{"formula": "TiPo(10-10) surface", "sg": "P63/mmc, #194", "case": "6.5 Å film", "xc": "LDA", "remark": "doubtful: it includes the strain energy of another functional's geometry", "surface energy γ [J/m^2]": 0.33}
{"formula": "Na2YInI6", "sg": "R3", "case": "neutral In-on-Na antisite (site 1 of 2), 30-atom cell", "xc": "HSE03", "calculated largest gap near EF [eV]": 2.711, "calculated ε(lowest unoccupied) − ε(highest occupied) [eV]": 2.711}
{"formula": "ZrSn2Se6", "case": "freestanding sheet", "xc": "PBEsol", "electron affinity χ [eV]": 5.82}
{"formula": "ZrNb3Al2C2", "sg": "P3m1, #156", "xc": "PET-OMAD-S (machine-learned potential)", "remark": "without LO-TO splitting", "highest optical phonon frequency at Γ [cm⁻¹]": 644}
{"formula": "AlB2-type MnB2", "sg": "P6/mmm", "case": "Lu substituting for Mn, 1 in 8", "xc": "PBEsol+DMFT", "largest long-lived d-shell local moment in the paramagnetic state [μ_B]": 2.039, "largest instantaneous d-electron local moment [μ_B]": 2.689}
{"formula": "Zr2Ni2GeSb", "sg": "Fdd2, #43", "case": "tantalum substituting for zirconium, 1 in 8", "xc": "r²SCAN+rVV10+SOC", "remark": "doubtful: it includes the strain energy of another functional's geometry", "ΔE_sub [eV]": 2.16}
{"formula": "ScGa3Al3N7", "sg": "Cm, #8", "case": "sulfur substituting for nitrogen (site 3 of 7), 1 in 21", "xc": "r2SCAN", "net μ_spin per cell [μ_B]": 1, "highest spin magnetic moment among all atomic sites [μ_B]": 0.089}
{"formula": "anatase titanium dioxide", "case": "selenium substituting for oxygen, 1 in 20", "xc": "r²SCAN+rVV10", "calculated largest gap near EF [eV]": 1.274, "calculated ε(lowest unoccupied) − ε(highest occupied) [eV]": 1.274, "experiment": "undoped TiO2 (anatase, I41/amd): band gap = 3.2 eV (bulk value)"}
{"formula": "RbInSbH", "sg": "R3m, #160", "xc": "HSE06", "average volume per atom [Å³ per atom]": 30.9}
{"formula": "Ti3InAl2(110) surface", "sg": "P4/mmm, #123", "case": "4.0 Å film", "xc": "r2SCAN", "mean NN distance [Å]": 2.760, "z_max − z_min of the slab's atomic positions [Å]": 2.405, "separation of the closest pair of atoms [Å]": 2.717}
{"formula": "Cu7Sn", "sg": "Fm-3m", "case": "neutral Cu-on-Sn antisite, 32-atom cell", "xc": "r2SCAN", "mean outward relaxation of the nearest neighbours around the defect [Å]": -0.079, "maximum change in position of a host atom [Å]": 0.079}
{"formula": "cubic Laves phase TaCr2", "case": "bismuth substituting for tantalum, 1 in 8", "xc": "PET-OMat-S (machine-learned potential)", "ΔE_sub [eV]": 2.51}
{"formula": "YMn2PN(100) surface", "sg": "Cmcm, #63", "case": "5.4 Å film", "xc": "PBEsol+DMFT", "largest long-lived d-shell local moment in the paramagnetic state [μ_B]": 3.618, "largest instantaneous d-electron local moment [μ_B]": 3.773}
{"formula": "Zn7S6Se", "sg": "Cm, #8", "xc": "r2SCAN", "cell parameter a [Å]": 12.73, "b [Å]": 3.840, "length of lattice vector c [Å]": 11.51}
{"formula": "Ti3Fe5RuSiGe2", "sg": "Cm, #8", "xc": "PET-OMat-S+D3(BJ) (machine-learned potential)", "transverse elastic wave velocity in the polycrystal [km/s]": 4.159, "Debye characteristic temperature from elastic data [K]": 602.7}
{"formula": "Ba2SnTe3", "sg": "C2/c", "xc": "HSE06", "average volume per atom [Å³ per atom]": 40.7}
{"formula": "La9In3O2", "sg": "P-3m1, #164", "case": "neutral interstitial indium, 28-atom cell, from the pure elements", "xc": "HSE06", "remark": "doubtful: it includes the strain energy of another functional's geometry", "formation energy E_f [eV]": 1.99}
{"formula": "WMo2CrN4", "sg": "P-6m2, #187", "case": "neutral tungsten vacancy, 32-atom cell", "xc": "r2SCAN", "mean outward relaxation of the nearest neighbours around the defect [Å]": 0.043, "maximum change in position of a host atom [Å]": 0.192}
{"formula": "scheelite zirconium germanate", "case": "phosphorus substituting for germanium, 1 in 10", "xc": "RS-DDH", "calculated largest gap near EF [eV]": 4.007, "calculated ε(lowest unoccupied) − ε(highest occupied) [eV]": 1.517, "net μ_spin per cell [μ_B]": 1, "highest spin magnetic moment among all atomic sites [μ_B]": 0.215}
{"formula": "SrPtAgGa2", "sg": "Cmme, #67", "case": "lithium substituting for silver, 1 in 6", "xc": "PBEsol", "ΔE_sub [eV]": 0.07}
{"formula": "ordered W0.5Mo0.5Ge2(010) surface", "sg": "Cmmm, #65", "case": "8.2 Å film", "xc": "HSE06", "remark": "doubtful: it includes the strain energy of another functional's geometry", "surface energy γ [J/m^2]": 1.79}
{"formula": "Th5Pb3", "sg": "P63/mcm", "case": "Y substituting for Th (8-fold site), 1 in 20", "xc": "r2SCAN", "ΔE_sub [eV]": -0.32}
{"formula": "LaIrGe2Si(100) surface", "sg": "I4mm, #107", "case": "6.6 Å film", "xc": "PBEsol", "E_vac − EF [eV]": 4.10}
{"formula": "LiTiSi2O6 clinopyroxene(001) surface", "sg": "C2/c, #15", "case": "5.0 Å film", "xc": "HSE06", "surface energy γ [J/m^2]": 1.81}
{"formula": "In3AlGa2As3Sb3", "sg": "P31m, #157", "xc": "SevenNet-l3i5 (machine-learned potential)", "average volume per atom [Å³ per atom]": 29.7}
{"formula": "beta-InSe", "sg": "P63/mmc", "case": "Nb substituting for Se, 1 in 16", "xc": "r2SCAN", "net μ_spin per cell [μ_B]": 1, "highest spin magnetic moment among all atomic sites [μ_B]": 0.809}
{"formula": "PdZnF6(11-20) surface", "sg": "R-3, #148", "case": "7.5 Å film", "xc": "HISS", "IP [eV]": 11.36}
{"formula": "ordered ZnSn0.5Si0.5As2(100) surface", "sg": "I-42m, #121", "case": "11.4 Å film", "xc": "r2SCAN", "IP [eV]": 5.37}
{"formula": "melilite-type Ba2CoSi2O7", "case": "nickel substituting for cobalt, 1 in 4", "xc": "r²SCAN+rVV10", "net μ_spin per cell [μ_B]": 11, "highest spin magnetic moment among all atomic sites [μ_B]": 2.573}
{"formula": "Ir5InGa4", "sg": "P4/mmm", "case": "(110) surface, 6.3 Å film", "xc": "vdW-DF2", "calculated band-gap energy [eV]": 0.00}
{"formula": "Ti3AgAl4", "sg": "P2/m", "xc": "MS-B86bl", "near-Fermi-level density of states (DOS, window half-width ≈ 0.4 eV) [states/eV per atom]": 0.684}
{"formula": "WCoPt2", "sg": "I4/mmm, #139", "xc": "r2SCAN", "near-Fermi-level density of states (DOS, window half-width ≈ 0.4 eV) [states/eV per atom]": 0.928, "spin polarization near EF [%]": -39.81, "highest spin magnetic moment among all atomic sites [μ_B]": 1.674}